Calculated properties

Within r2SCAN, Sb_i in amorphous NbN (initially placed in the largest voids and relaxed, averaged over sites) (remark: a learned potential made the glass) is found to have a Bader charge of Sb at the transition state of the easiest hop of -0.37 e, a V_Bader(Sb) at the lowest-barrier saddle point of 23.8 Å³, an atomic magnetic moment of Sb at the saddle of the minimum-barrier hop of 0 μB and a nearest-neighbor distance of Sb at the saddle point of the lowest-barrier hop of 2.44 Å.
Within r2SCAN, cleavage through a sheet of Sb on Si sites in the (111) plane of CoSi2 in Fm-3m (fluorite-type structure, 2.05 Sb per nm² or 1 per 4 primitive cells of the plane, neutral cell, cut between atomic planes 1.53 Å apart, with Si outermost on both sides, with Sb on the relaxed surface after cleaving) is found to have a net Bader charge of antimony of 0.25 e, a minimum Sb-Co distance of 2.503 Å and a Sb height above the topmost host atom of 0.65 Å.